With r²SCAN, we obtain for AsGaRh₄ (space group Pmc2₁) a shortest Rh–As bond length of 2.44 Å and a shortest Rh–Ga bond length of 2.49 Å.